First-principles data

According to r2SCAN+rVV10, Y6GeSb3Se2 (space group #12) has a mean Bader charge (Y) of 1.74 e, a mean Bader charge (Ge) of -2.12 e, a mean Bader charge (Sb) of -1.77 e and a mean Bader charge (Se) of -1.52 e.
At the r2SCAN+rVV10 level, AgAuSb4 (space group P2/m) shows a mean Bader charge (Ag) of -0.11 e, a mean Bader charge (Au) of -0.55 e and a mean Bader charge (Sb) of 0.17 e.
At the r²SCAN level, Na3LiNp2S6 (sodium lithium neptunium sulfide) (space group #12) shows a mean Bader charge (Na) of 0.87 e, a mean Bader charge (Li) of 0.92 e, a mean Bader charge (Np) of 2.05 e and a mean Bader charge (S) of -1.27 e.
According to r2SCAN+rVV10, MnVTe3 (manganese vanadium telluride) (space group #11) has a mean Bader charge (Mn) of 0.92 e, a mean Bader charge (V) of 1.11 e and a mean Bader charge (Te) of -0.68 e.